crystal & method & valence band offset ΔE$_v$ (positive if lower in Ba$_2$TiO$_4$) [eV] & conduction band offset ΔE$_c$ (positive if lower in Ba$_2$TiO$_4$) [eV] \\
\hline
P-3m1 ZrS$_2$(0001)/P2$_1$/c Ba$_2$TiO$_4$(001) heterojunction & r2SCAN+rVV10 with HSE06 band edges & -0.602 & -4.70 \\